{"formula": "rubidium yttrium indium bromide RbYIn2Br6", "sg": "No. 146", "case": "under biaxial strain of +1.6% in the (10-10) plane", "xc": "DFT (r2SCAN)", "computed energy band gap [eV]": 3.55}
{"formula": "O4PSc", "sg": "No. 63", "xc": "GW (G0W0@r²SCAN)", "computed direct gap Eg,dir [eV]": 6.722}
{"formula": "magnesium cadmium scandium nitride MgCdScN", "sg": "No. 6", "case": "Pm ordering, 33% unlike pairs", "xc": "HISS", "remark": "doubtful: it includes the strain energy of another functional's geometry", "energy per atom referenced to the P2/m atomic arrangement [meV atom⁻¹]": -8.878}
{"formula": "intermetallic CoPd4In5", "sg": "No. 123", "xc": "MACE-MPA-0 (machine-learned potential)", "stiffness matrix element C44 [GPa]": 50.69, "Poisson's ratio (Hill)": 0.378, "isotropic aggregate VP [km/s]": 3.858, "shear sound speed (polycrystalline) [km/s]": 1.706, "elastic Debye temperature θD [K]": 221.7}
{"formula": "tantalum nickel boride TaNiB", "sg": "No. 63", "xc": "PBEsol+DMFT", "long-time d-shell moment in the paramagnet (maximum over sites) [μB]": 0.061, "largest instantaneous d-shell moment m_inst [μB]": 1.044, "effective mass enhancement": 1.201}
{"formula": "AlSbSe", "sg": "No. 8", "xc": "LAK", "computed direct gap Eg,dir [eV]": 1.982}
{"formula": "LaMnRuP2", "sg": "C2", "xc": "DFT (r2SCAN)", "density [g/cm³]": 7.026, "average nearest-neighbor distance [Å]": 2.412, "lattice parameter a [Å]": 5.645, "lattice constant b [Å]": 16.95, "c-axis lattice parameter [Å]": 5.992, "lattice angle β of the conventional cell [deg]": 118.0}
{"formula": "intermetallic Pd5Cu3", "sg": "No. 123", "xc": "optB88-vdW", "volume [Å³/atom]": 14.3}
{"formula": "ZrRhAl5", "sg": "P4/mmm", "case": "-2.4% biaxial strain in the (100) plane", "xc": "hybrid DFT (HSE06)", "computed energy band gap [eV]": 0.00}
{"formula": "YAg2Si2", "sg": "I4/mmm", "xc": "DFT (r2SCAN)", "stiffness matrix element C33 [GPa]": 181.0, "stiffness matrix element C44 [GPa]": 70.10, "Poisson's ratio (Hill)": 0.273, "isotropic aggregate VP [km/s]": 5.283, "shear sound speed (polycrystalline) [km/s]": 2.951, "elastic Debye temperature θD [K]": 370.7}
{"formula": "PbCuSbTe3", "sg": "P21/m", "xc": "MACE-MPA-0 (machine-learned potential)", "remark": "without LO-TO splitting", "top zone-centre optical mode [cm⁻¹]": 208}
{"formula": "ordered Ba1.5Sr0.5GeO3", "sg": "No. 164", "case": "under biaxial strain of -1% in the (10-10) plane", "xc": "hybrid DFT (HSE06)", "remark": "doubtful", "electron effective mass m* [m₀]": 0.94}
{"formula": "AsCd4In2N8P", "sg": "No. 6", "xc": "PET-OMat-S (machine-learned potential)", "volume [Å³/atom]": 14.4}
{"formula": "AgCN", "sg": "No. 160", "case": "under biaxial strain of -1% in the (11-20) plane", "xc": "GLLB-SC", "electron effective mass m* [m₀]": 0.74}
{"formula": "Hf4S3Se7Sn", "sg": "No. 156", "case": "-1.6% axial strain in the [1-100] direction", "xc": "HSE06+D3", "lattice parameter a [Å]": 3.670, "c-axis lattice parameter [Å]": 31.35, "density [g/cm³]": 6.663, "average nearest-neighbor distance [Å]": 2.601, "shortest S–neighbor distance in the first coordination shell [Å]": 2.528, "maximum distance from S to its first-shell neighbors [Å]": 2.581}
{"formula": "AsCs3CuRb2Sb", "sg": "No. 160", "xc": "revTPSS", "hole conductivity effective mass (directional harmonic mean) [m₀]": 1.126}